Crystal; Space group; Method; Result
TaNb2C2; R-3m; DFT (r2SCAN); "elongation ratio of the Wulff shape 1; flatness of the crystal's equilibrium form 1.031; area fraction of the dominant facet family in the Wulff shape 85 %; average surface energy of the equilibrium crystal shape 2.17 J/m2; formation energy of a 5 nm nanoparticle -0.404 eV/atom; equilibrium morphology sphericity 0.84"
In2Cd3Se6; R3; hybrid DFT (HSE06); "theoretical minimum direct band gap 1.68 eV; theoretical Eg (with SOC) 1.55 eV"
TiS; P-6m2; DFT (r2SCAN); "shear elastic modulus 107 GPa; E-modulus 259 GPa"
BiAgF4; P4/mmm; an optimally tuned hybrid with spin-orbit coupling; theoretical bandgap energy 5.59 eV